Simulation summary

Crystal  System  Theory  Remark  High-frequency dielectric constant perpendicular to the c axis  Electronic contribution-only relative permittivity ε_∞,33, 3 ∥ c
wurtzite Al₀.₇₅Sc₀.₂₅N alloyed with Ga at 16.7% of the cation sites  (0001) film at +3% biaxial strain, one quasi-random Al28Sc12Ga8N48 cell  r2SCAN+rVV10  this method missed its lab check  5.06  5.28
(B, La)-codoped w-AlN with B on 4.17% and La on 4.17% of cation sites  stress-free, one quasi-random Al44B2La2N48 cell  HSE06  the same calculation in r2SCAN+rVV10 missed its lab check  4.39  4.52
wurtzite AlN with Ca on 8.33% of the cation sites and Hf on 8.33% of the cation sites  (0001) film at 0% biaxial strain, one quasi-random Al40Ca4Hf4N48 cell  LDA  the same calculation in r2SCAN+rVV10 missed its lab check  4.94  5.21
(Li, Ta)-codoped w-AlN with Li on 8.33% and Ta on 8.33% of cation sites  stress-free, one quasi-random Al40Li4Ta4N48 cell  r2SCAN+rVV10  this method missed its lab check  4.71  5.14
(Be, Sn)-codoped w-GaN with Be on 4.17% and Sn on 4.17% of cation sites  stress-free, one quasi-random Ga44Be2Sn2N48 cell  r2SCAN+rVV10  this method missed its lab check  5.45  5.63
wurtzite Al₀.₆₇Sc₀.₃₃N alloyed with Y at 16.7% of the cation sites  (0001) film at +3% biaxial strain, one quasi-random Al24Sc16Y8N48 cell  PBEsol  the same calculation in r2SCAN+rVV10 missed its lab check  6.02  6.57
wurtzite GaN with Sc on 8.33% of the cation sites  (0001) film at +3% biaxial strain, one quasi-random Ga44Sc4N48 cell  r2SCAN+rVV10  this method missed its lab check  5.74  5.73
wurtzite GaN alloyed with Y at 33.3% of the cation sites  stress-free, one quasi-random Ga32Y16N48 cell  HSE06  the same calculation in r2SCAN+rVV10 missed its lab check  5.57  5.62
wurtzite GaN alloyed with Lu at 33.3% of the cation sites  (0001) film at -2% biaxial strain, one quasi-random Ga32Lu16N48 cell  PBEsol  the same calculation in r2SCAN+rVV10 missed its lab check  6.28  6.46
wurtzite Ga₀.₇₅Sc₀.₂₅N alloyed with Lu at 12.5% of the cation sites  stress-free, one quasi-random Ga30Sc12Lu6N48 cell  LDA  the same calculation in r2SCAN+rVV10 missed its lab check  6.24  6.49
wurtzite Zn0.67Mg0.33O with La on 8.33% of the cation sites and compensating vacancies on 4.17% of the cation sites  stress-free, one quasi-random Zn26Mg16La4O48 cell  LDA  the same calculation in r2SCAN+rVV10 missed its lab check  4.01  4.11
(Mg, V)-codoped w-AlN with Mg on 25% and V on 12.5% of cation sites  stress-free, one quasi-random Al30Mg12V6N48 cell  PBEsol  the same calculation in r2SCAN+rVV10 missed its lab check; the gap is narrow, which makes responses unsure  5.92  6.78
wurtzite ZnO with Mg on 33.3% of the cation sites  (0001) film at +2% biaxial strain, one quasi-random Zn32Mg16O48 cell  LDA  the same calculation in r2SCAN+rVV10 missed its lab check  4.04  4.10
(Ca, Hf)-codoped w-AlN with Ca on 12.5% and Hf on 12.5% of cation sites  stress-free, one quasi-random Al36Ca6Hf6N48 cell  HSE06  the same calculation in r2SCAN+rVV10 missed its lab check  4.59  4.80
(Ca, Si)-codoped w-AlN with Ca on 8.33% and Si on 8.33% of cation sites  (0001) film at -3% biaxial strain, one quasi-random Al40Ca4Si4N48 cell  PBEsol  the same calculation in r2SCAN+rVV10 missed its lab check  4.68  4.97
wurtzite AlN with Mg on 16.7% of the cation sites and Hf on 16.7% of the cation sites  (0001) film at +3% biaxial strain, one quasi-random Al32Mg8Hf8N48 cell  r2SCAN+rVV10  this method missed its lab check  4.83  5.11